First-principles data

| Formula | expt. | Theory | VBO (film relative to the substrate) [eV] | CBO (film relative to the substrate) [eV] |
|---|---|---|---|---|
| AlInN2(010) [wurtzite (10-10)]/CaHCl(001) stack, lattice match 2 | - | r2SCAN+rVV10 with HSE06 band edges | 1.64 | -0.764 |
| AlSb(110)/ferroelectric orthorhombic HfO2(110) stack | - | r2SCAN+rVV10 with HSE06 band edges | 4.29 | -0.199 |
| Pnma CaH2(100) on I-42d CdSnP2(110) | - | r2SCAN+rVV10 with HSE06 band edges | -1.45 | 1.48 |
| Te2SO7(110)/KLuS2(10-14) stack | - | r2SCAN+rVV10 with HSE06 band edges | -2.14 | -0.595 |
| InN(11-20)/AlGaAs2(100) [zincblende (110)] stack | - | r2SCAN+rVV10 with HSE06 band edges | -1.15 | -2.21 |
| SnSe2(0001)/BaCu2O2(112) stack | - | r2SCAN+rVV10 with HSE06 band edges | -0.0558 | -1.37 |
| Fm-3m K2Pt(110) on R-3c Al2O3(01-12), fit 3 | - | r2SCAN+rVV10 with HSE06 band edges | 3.08 | -3.29 |
| I4/mmm CsAuCl3(112) on F-43m ZnTe(110) | - | r2SCAN+rVV10 with HSE06 band edges | -0.984 | -2.18 |
| AlInAs2(100) [zincblende (110)]/HfS3(001) stack | - | r2SCAN+rVV10 with HSE06 band edges | 1.37 | 0.834 |
| SrBi2Ta2O9(110)/SrF2(110) stack | - | r2SCAN+rVV10 with HSE06 band edges | 2.70 | -2.64 |
| InN(11-20)/Ge(110) stack, lattice match 3 | - | r2SCAN+rVV10 with HSE06 band edges | -1.28 | -1.27 |
| Mg2PN3(100)/BeO(0001)B stack, lattice match 2 | - | r2SCAN+rVV10 with HSE06 band edges | 3.42 | -1.02 |
| K3OI(100)/SrTiO3(100) stack | - | r2SCAN+rVV10 with HSE06 band edges | 0.335 | -0.645 |
| I4/mmm Ba3In2O6(001) on F-43m GaAs(110), fit 2 | - | r2SCAN+rVV10 with HSE06 band edges | -1.41 | -0.603 |
| CaS(100)/FeSi(100) stack | - | r2SCAN+rVV10 with HSE06 band edges | -1.29 | 0.651 |
| CdF2(110)/CaF2(110) stack, lattice match 2 | the interface of CaF2 with CdF2: conduction band offset = 2.9 eV (CaF2's edge is the higher, film, on Si(111), XPS) | r2SCAN+rVV10 with HSE06 band edges | 0.300 | -3.97 |
| K2Pt(110)/BaSnO3(110) stack | - | r2SCAN+rVV10 with HSE06 band edges | 1.55 | 0.786 |
| CaTiO3(100)/La2Si2O7(011) stack, lattice match 2 | - | r2SCAN+rVV10 with HSE06 band edges | -0.404 | -3.43 |
| B6As(0001)/CaTe(100) stack, lattice match 2 | - | r2SCAN+rVV10 with HSE06 band edges | -0.477 | 0.890 |
| K2O(111)/GaAs(110) stack | - | r2SCAN+rVV10 with HSE06 band edges | 0.469 | 2.38 |
| KYS2(10-14)/Ge(110) stack | - | r2SCAN+rVV10 with HSE06 band edges | -2.18 | 0.402 |
| AlN(10-10)/hexagonal BN(0001) stack | - | r2SCAN+rVV10 with HSE06 band edges | -0.0465 | 0.0808 |
| Ca2ZnN2(110)/AlN(10-10) stack | - | r2SCAN+rVV10 with HSE06 band edges | 0.463 | -3.58 |
| Ga2Se3(010)/ThO2(110) stack | - | r2SCAN+rVV10 with HSE06 band edges | 2.82 | -1.15 |